compound, symmetry, system, lab value, theory, mean electron effective mass [electron masses]
trigonal sulfur, "P3121, #152", -, -, GGA-PBEsol, 1.39
trigonal AlGa5As6, "P3m1, #156", -, -, r2SCAN+rVV10, 0.08
tetragonal ordered Ba0.5Ca0.5Hf0.5Zr0.5O3, "I-4, #82", -, -, GGA-PBEsol, 0.94
Cu2ClBr, P3m1, +0.8% biaxial strain in the (0001) plane, -, GGA-PBE, 0.17
TiO2, P63/mmc, -, "TiO2 (anatase, I41/amd): electron mass = 1 m_e (approximate)", LDA, 0.94
MgZnO2, Pmn21, "+3% uniaxial strain along [010], other dimensions held", -, PBE+D3(BJ), 0.28
PbHgTe2, R3m, -, -, r2SCAN+D3(BJ), 0.25
gallium telluride, -, "2D form, using the GaSe cell parameters", -, GGA-PBE, 0.28